(0001) surface of wurtzite CoO bearing 5.7 bridging OH groups per square nanometre, representing cobalt native oxide, reaction O-[C6H11]* + MoCl5 → O-MoCl4* + [C6H11]Cl* at a full inhibitor layer of 3-hexyne (bound by hexyne + H* → C6H11*; 2.8 per nm²), less one molecule per cell,, 1.40 nm² cell, gas at 10 Pa by transition-state theory on optB88-vdW//r2SCAN+rVV10 (remark: not checked against measurements; an unconfirmed saddle; its electronic state is in doubt; other bonds change too; this method nearly closes the oxide's gap; with estimated vibrations) → log10 of the net rate per site in s⁻¹, ignoring competing reactions (250 °C) -9.2, log10 of the net rate per site in s⁻¹, ignoring competing reactions (400 °C) -4.2, log10 of the net rate per site in s⁻¹, ignoring competing reactions (550 °C) -1.0
amorphous HfO2 with 6.7×10¹⁴ OH/cm², reaction HfCl4 → HfCl3* + Cl* at a full inhibitor layer of benzoic acid (bound by PhCOOH + OH* → C7H5O2* + H2O; 5.0 per nm²), 1.19 nm² cell, gas at 10 Pa by transition-state theory on optB88-vdW//r2SCAN+rVV10 (remark: not checked against measurements; a higher saddle may lie on the way; one patch of a glass that a learned potential made; the product can fall back, so it assumes a further step that takes 1 s; with estimated vibrations) → log10 of the net rate per site in s⁻¹, ignoring competing reactions (150 °C) -40.8, log10 of the net rate per site in s⁻¹, ignoring competing reactions (250 °C) -35.5, log10 of the net rate per site in s⁻¹, ignoring competing reactions (350 °C) -32.0